First-principles data

Calculations on an O atom (neighbours Ga at 1.75 Å (which has 3 O), Zn at 1.89 Å (4 O), Zn at 1.91 Å (4 O); 3.47 Å from the defect) at an O vacancy (charge +2; the missing O was bonded to 2 Ga and 1 Zn; nearest metals Zn at 2.0 Å, Ga at 2.2 Å, Ga at 2.9 Å, Zn at 3.3 Å and Ga at 3.5 Å) in amorphous Ga-Zn-O with Ga:Zn = 1:1 (1 eV broadening, energy scale calibrated to ZnO's measured peak) with r2SCAN with a full core hole (remark: not checked against measurements; a learned potential made the glass) yield a X-ray absorption cross-section σ at O K-edge peak 1 of 4 of 0.39 Mb, a cross section at the 2nd of 4 maxima in the O K-edge NEXAFS of 1.25 Mb, an O K-edge absorption cross section at the 3rd of 4 peaks of 0.87 Mb and a σ_peak (O K-edge, peak 4 of 4) of 0.52 Mb.
Calculations on one impact of a neutral 25 eV Ar atom on Cl-covered Si0.5Ge0.5(100)(2×1) (two Cl per dimer, one on each atom) (incident along the normal, aimed at a point 0.1 Å from the highest Si atom, on a line that passes 0.64 Å from Cl 1.9 Å above the top and 0.10 Å from Si at the top, slab at 0 K) with RPBE on r2SCAN geometries (remark: not checked against measurements; a longer run might end differently; one trajectory, not a mean) yield a net energy change of the relaxed slab plus any departed species at rest, relative to the pristine slab and the free projectile of 3.40 eV.